Simulation summary

formula & symmetry & functional & result \\
\hline
La2SnO4 & C2/c & PET-MAD, harmonic, on a structure that the potential relaxed and DFT didn't & lowest Γ-point optical phonon frequency from a machine-learned potential (negative if imaginary) 55 cm⁻¹; highest Γ-point phonon frequency without LO-TO splitting (machine-learning potential) 592 cm⁻¹; lowest cell-doubling zone-boundary phonon frequency (MLIP, imaginary modes shown as negative) 25 cm⁻¹; frequency of the most unstable phonon mode with a machine-learned interatomic potential (negative, or 0 if all modes are stable) 0 cm⁻¹; maximum phonon frequency (machine-learning potential) 599 cm⁻¹; mean phonon frequency ⟨ω⟩ (MLIP) 253 cm⁻¹ \\
Pt3AgO & Pm & PET-OMat, harmonic, on a structure that the potential relaxed and DFT didn't & lowest Γ-point optical phonon frequency from a machine-learned potential (negative if imaginary) 7 cm⁻¹; highest Γ-point phonon frequency without LO-TO splitting (machine-learning potential) 652 cm⁻¹; lowest cell-doubling zone-boundary phonon frequency (MLIP, imaginary modes shown as negative) 3 cm⁻¹; frequency of the most unstable phonon mode with a machine-learned interatomic potential (negative, or 0 if all modes are stable) 0 cm⁻¹; maximum phonon frequency (machine-learning potential) 656 cm⁻¹; mean phonon frequency ⟨ω⟩ (MLIP) 190 cm⁻¹ \\
YC (yttrium monocarbide) & C2/m & PET-OMat, harmonic, on a structure that the potential relaxed and DFT didn't & lowest Γ-point optical phonon frequency from a machine-learned potential (negative if imaginary) 58 cm⁻¹; highest Γ-point phonon frequency without LO-TO splitting (machine-learning potential) 1420 cm⁻¹; lowest cell-doubling zone-boundary phonon frequency (MLIP, imaginary modes shown as negative) 35 cm⁻¹; frequency of the most unstable phonon mode with a machine-learned interatomic potential (negative, or 0 if all modes are stable) 0 cm⁻¹; maximum phonon frequency (machine-learning potential) 1420 cm⁻¹; mean phonon frequency ⟨ω⟩ (MLIP) 301 cm⁻¹ \\
TiTeF8 & P21/c & PET-MAD, harmonic, on a structure that the potential relaxed and DFT didn't & lowest Γ-point optical phonon frequency from a machine-learned potential (negative if imaginary) 25 cm⁻¹; highest Γ-point phonon frequency without LO-TO splitting (machine-learning potential) 738 cm⁻¹; lowest cell-doubling zone-boundary phonon frequency (MLIP, imaginary modes shown as negative) 18 cm⁻¹; maximum phonon frequency (machine-learning potential) 740 cm⁻¹ \\
Lu2Zn2O5 & C2/m & PET-MAD, harmonic, on a structure that the potential relaxed and DFT didn't & lowest Γ-point optical phonon frequency from a machine-learned potential (negative if imaginary) 74 cm⁻¹; highest Γ-point phonon frequency without LO-TO splitting (machine-learning potential) 628 cm⁻¹; lowest cell-doubling zone-boundary phonon frequency (MLIP, imaginary modes shown as negative) 43 cm⁻¹; frequency of the most unstable phonon mode with a machine-learned interatomic potential (negative, or 0 if all modes are stable) 0 cm⁻¹; maximum phonon frequency (machine-learning potential) 647 cm⁻¹; mean phonon frequency ⟨ω⟩ (MLIP) 301 cm⁻¹ \\
Mg3Mn2N4 & C2/m & PET-OMat, harmonic, on a structure that the potential relaxed and DFT didn't & lowest Γ-point optical phonon frequency from a machine-learned potential (negative if imaginary) 168 cm⁻¹; highest Γ-point phonon frequency without LO-TO splitting (machine-learning potential) 619 cm⁻¹; lowest cell-doubling zone-boundary phonon frequency (MLIP, imaginary modes shown as negative) 90 cm⁻¹; frequency of the most unstable phonon mode with a machine-learned interatomic potential (negative, or 0 if all modes are stable) 0 cm⁻¹; maximum phonon frequency (machine-learning potential) 619 cm⁻¹; mean phonon frequency ⟨ω⟩ (MLIP) 358 cm⁻¹ \\
NiTi2V2N3 & P21/m & PET-OMat, harmonic, on a structure that the potential relaxed and DFT didn't & lowest Γ-point optical phonon frequency from a machine-learned potential (negative if imaginary) 27 cm⁻¹; highest Γ-point phonon frequency without LO-TO splitting (machine-learning potential) 754 cm⁻¹; lowest cell-doubling zone-boundary phonon frequency (MLIP, imaginary modes shown as negative) 13 cm⁻¹; frequency of the most unstable phonon mode with a machine-learned interatomic potential (negative, or 0 if all modes are stable) 0 cm⁻¹; maximum phonon frequency (machine-learning potential) 754 cm⁻¹; mean phonon frequency ⟨ω⟩ (MLIP) 339 cm⁻¹ \\
MnScThO5 & Pc & PET-OMat, harmonic, on a structure that the potential relaxed and DFT didn't & lowest Γ-point optical phonon frequency from a machine-learned potential (negative if imaginary) 33 cm⁻¹; highest Γ-point phonon frequency without LO-TO splitting (machine-learning potential) 671 cm⁻¹; lowest cell-doubling zone-boundary phonon frequency (MLIP, imaginary modes shown as negative) 14 cm⁻¹; frequency of the most unstable phonon mode with a machine-learned interatomic potential (negative, or 0 if all modes are stable) 0 cm⁻¹; maximum phonon frequency (machine-learning potential) 671 cm⁻¹; mean phonon frequency ⟨ω⟩ (MLIP) 323 cm⁻¹ \\
FeF3 (iron(III) fluoride) & P6322 & PET-OMat, harmonic, on a structure that the potential relaxed and DFT didn't & lowest Γ-point optical phonon frequency from a machine-learned potential (negative if imaginary) 136 cm⁻¹; highest Γ-point phonon frequency without LO-TO splitting (machine-learning potential) 586 cm⁻¹; lowest cell-doubling zone-boundary phonon frequency (MLIP, imaginary modes shown as negative) 65 cm⁻¹; frequency of the most unstable phonon mode with a machine-learned interatomic potential (negative, or 0 if all modes are stable) 0 cm⁻¹; maximum phonon frequency (machine-learning potential) 634 cm⁻¹; mean phonon frequency ⟨ω⟩ (MLIP) 287 cm⁻¹ \\
Ba2Ge2Bi & C2/m & PET-MAD, harmonic, on a structure that the potential relaxed and DFT didn't & lowest Γ-point optical phonon frequency from a machine-learned potential (negative if imaginary) 40 cm⁻¹; highest Γ-point phonon frequency without LO-TO splitting (machine-learning potential) 220 cm⁻¹; lowest cell-doubling zone-boundary phonon frequency (MLIP, imaginary modes shown as negative) 23 cm⁻¹; frequency of the most unstable phonon mode with a machine-learned interatomic potential (negative, or 0 if all modes are stable) 0 cm⁻¹; maximum phonon frequency (machine-learning potential) 222 cm⁻¹; mean phonon frequency ⟨ω⟩ (MLIP) 96 cm⁻¹ \\
AgAu5Se3 & Imma & PET-MAD, harmonic, on a structure that the potential relaxed and DFT didn't & lowest Γ-point optical phonon frequency from a machine-learned potential (negative if imaginary) 35 cm⁻¹; highest Γ-point phonon frequency without LO-TO splitting (machine-learning potential) 231 cm⁻¹; lowest cell-doubling zone-boundary phonon frequency (MLIP, imaginary modes shown as negative) 31 cm⁻¹; frequency of the most unstable phonon mode with a machine-learned interatomic potential (negative, or 0 if all modes are stable) 0 cm⁻¹; maximum phonon frequency (machine-learning potential) 231 cm⁻¹; mean phonon frequency ⟨ω⟩ (MLIP) 112 cm⁻¹ \\
InAlSnO4 & C2/m & PET-MAD, harmonic, on a structure that the potential relaxed and DFT didn't & lowest Γ-point optical phonon frequency from a machine-learned potential (negative if imaginary) 68 cm⁻¹; highest Γ-point phonon frequency without LO-TO splitting (machine-learning potential) 789 cm⁻¹; lowest cell-doubling zone-boundary phonon frequency (MLIP, imaginary modes shown as negative) 39 cm⁻¹; frequency of the most unstable phonon mode with a machine-learned interatomic potential (negative, or 0 if all modes are stable) 0 cm⁻¹; maximum phonon frequency (machine-learning potential) 854 cm⁻¹; mean phonon frequency ⟨ω⟩ (MLIP) 362 cm⁻¹ \\
Bi2O3 (bismuth oxide) & P21/c & a learned potential, harmonic, on a structure that the potential relaxed and DFT didn't & lowest Γ-point optical phonon frequency from a machine-learned potential (negative if imaginary) 32 cm⁻¹; highest Γ-point phonon frequency without LO-TO splitting (machine-learning potential) 588 cm⁻¹; lowest cell-doubling zone-boundary phonon frequency (MLIP, imaginary modes shown as negative) -52 cm⁻¹; frequency of the most unstable phonon mode with a machine-learned interatomic potential (negative, or 0 if all modes are stable) -52 cm⁻¹; maximum phonon frequency (machine-learning potential) 609 cm⁻¹ \\
Hg2GeBi4 & Pm & PET-MAD, harmonic, on a structure that the potential relaxed and DFT didn't & lowest Γ-point optical phonon frequency from a machine-learned potential (negative if imaginary) 6 cm⁻¹; highest Γ-point phonon frequency without LO-TO splitting (machine-learning potential) 278 cm⁻¹; lowest cell-doubling zone-boundary phonon frequency (MLIP, imaginary modes shown as negative) 3 cm⁻¹; maximum phonon frequency (machine-learning potential) 278 cm⁻¹ \\
CaFeIn & I4/mmm & PET-OMat, harmonic, on a structure that the potential relaxed and DFT didn't & lowest Γ-point optical phonon frequency from a machine-learned potential (negative if imaginary) 7 cm⁻¹; highest Γ-point phonon frequency without LO-TO splitting (machine-learning potential) 319 cm⁻¹; lowest cell-doubling zone-boundary phonon frequency (MLIP, imaginary modes shown as negative) -19 cm⁻¹; frequency of the most unstable phonon mode with a machine-learned interatomic potential (negative, or 0 if all modes are stable) -19 cm⁻¹; maximum phonon frequency (machine-learning potential) 319 cm⁻¹ \\
Rh2OS2 & P3221 & PET-MAD, harmonic, on a structure that the potential relaxed and DFT didn't & lowest Γ-point optical phonon frequency from a machine-learned potential (negative if imaginary) 157 cm⁻¹; highest Γ-point phonon frequency without LO-TO splitting (machine-learning potential) 652 cm⁻¹; lowest cell-doubling zone-boundary phonon frequency (MLIP, imaginary modes shown as negative) 92 cm⁻¹; frequency of the most unstable phonon mode with a machine-learned interatomic potential (negative, or 0 if all modes are stable) 0 cm⁻¹; maximum phonon frequency (machine-learning potential) 679 cm⁻¹; mean phonon frequency ⟨ω⟩ (MLIP) 321 cm⁻¹ \\
MgInN & P4/nmm & PET-MAD, harmonic, on a structure that the potential relaxed and DFT didn't & lowest Γ-point optical phonon frequency from a machine-learned potential (negative if imaginary) 95 cm⁻¹; highest Γ-point phonon frequency without LO-TO splitting (machine-learning potential) 635 cm⁻¹; lowest cell-doubling zone-boundary phonon frequency (MLIP, imaginary modes shown as negative) 30 cm⁻¹; frequency of the most unstable phonon mode with a machine-learned interatomic potential (negative, or 0 if all modes are stable) 0 cm⁻¹; maximum phonon frequency (machine-learning potential) 644 cm⁻¹; mean phonon frequency ⟨ω⟩ (MLIP) 303 cm⁻¹ \\
Y2AgCuO4 & Amm2 & PET-MAD, harmonic, on a structure that the potential relaxed and DFT didn't & lowest Γ-point optical phonon frequency from a machine-learned potential (negative if imaginary) -26 cm⁻¹; highest Γ-point phonon frequency without LO-TO splitting (machine-learning potential) 588 cm⁻¹; lowest cell-doubling zone-boundary phonon frequency (MLIP, imaginary modes shown as negative) -154 cm⁻¹; frequency of the most unstable phonon mode with a machine-learned interatomic potential (negative, or 0 if all modes are stable) -154 cm⁻¹; maximum phonon frequency (machine-learning potential) 656 cm⁻¹ \\
Y2Zn2Se5 & P-4m2 & PET-MAD, harmonic, on a structure that the potential relaxed and DFT didn't & lowest Γ-point optical phonon frequency from a machine-learned potential (negative if imaginary) 52 cm⁻¹; highest Γ-point phonon frequency without LO-TO splitting (machine-learning potential) 238 cm⁻¹; lowest cell-doubling zone-boundary phonon frequency (MLIP, imaginary modes shown as negative) 28 cm⁻¹; frequency of the most unstable phonon mode with a machine-learned interatomic potential (negative, or 0 if all modes are stable) 0 cm⁻¹; maximum phonon frequency (machine-learning potential) 242 cm⁻¹; mean phonon frequency ⟨ω⟩ (MLIP) 147 cm⁻¹ \\
Rh5AuC4 & P3 & PET-MAD, harmonic, on a structure that the potential relaxed and DFT didn't & lowest Γ-point optical phonon frequency from a machine-learned potential (negative if imaginary) -24 cm⁻¹; highest Γ-point phonon frequency without LO-TO splitting (machine-learning potential) 1688 cm⁻¹; lowest cell-doubling zone-boundary phonon frequency (MLIP, imaginary modes shown as negative) -24 cm⁻¹; maximum phonon frequency (machine-learning potential) 2070 cm⁻¹ \\
SrScZrN3 & Imm2 & PET-MAD, harmonic, on a structure that the potential relaxed and DFT didn't & lowest Γ-point optical phonon frequency from a machine-learned potential (negative if imaginary) 77 cm⁻¹; highest Γ-point phonon frequency without LO-TO splitting (machine-learning potential) 656 cm⁻¹; lowest cell-doubling zone-boundary phonon frequency (MLIP, imaginary modes shown as negative) 58 cm⁻¹; frequency of the most unstable phonon mode with a machine-learned interatomic potential (negative, or 0 if all modes are stable) 0 cm⁻¹; maximum phonon frequency (machine-learning potential) 772 cm⁻¹; mean phonon frequency ⟨ω⟩ (MLIP) 321 cm⁻¹ \\
Mn2Ni3Si3 & P21/m & PET-OMat, harmonic, on a structure that the potential relaxed and DFT didn't & lowest Γ-point optical phonon frequency from a machine-learned potential (negative if imaginary) 32 cm⁻¹; highest Γ-point phonon frequency without LO-TO splitting (machine-learning potential) 427 cm⁻¹; lowest cell-doubling zone-boundary phonon frequency (MLIP, imaginary modes shown as negative) 15 cm⁻¹; frequency of the most unstable phonon mode with a machine-learned interatomic potential (negative, or 0 if all modes are stable) 0 cm⁻¹; maximum phonon frequency (machine-learning potential) 435 cm⁻¹; mean phonon frequency ⟨ω⟩ (MLIP) 245 cm⁻¹ \\
Li3CaCuTe3 & R3m & a learned potential, harmonic, on a structure that the potential relaxed and DFT didn't & lowest Γ-point optical phonon frequency from a machine-learned potential (negative if imaginary) 42 cm⁻¹; highest Γ-point phonon frequency without LO-TO splitting (machine-learning potential) 365 cm⁻¹; lowest cell-doubling zone-boundary phonon frequency (MLIP, imaginary modes shown as negative) 29 cm⁻¹; frequency of the most unstable phonon mode with a machine-learned interatomic potential (negative, or 0 if all modes are stable) 0 cm⁻¹; maximum phonon frequency (machine-learning potential) 369 cm⁻¹; mean phonon frequency ⟨ω⟩ (MLIP) 180 cm⁻¹ \\
YGa3N4 & Cmc21 & PET-MAD, harmonic, on a structure that the potential relaxed and DFT didn't & lowest Γ-point optical phonon frequency from a machine-learned potential (negative if imaginary) 23 cm⁻¹; highest Γ-point phonon frequency without LO-TO splitting (machine-learning potential) 776 cm⁻¹; lowest cell-doubling zone-boundary phonon frequency (MLIP, imaginary modes shown as negative) 11 cm⁻¹; frequency of the most unstable phonon mode with a machine-learned interatomic potential (negative, or 0 if all modes are stable) 0 cm⁻¹; maximum phonon frequency (machine-learning potential) 776 cm⁻¹; mean phonon frequency ⟨ω⟩ (MLIP) 380 cm⁻¹ \\